First-principles data

## cubic RhH2 (space group Fm-3m, No. 225)
r2SCAN meta-GGA results
modulus of rigidity: 38 GPa
Young modulus: 107 GPa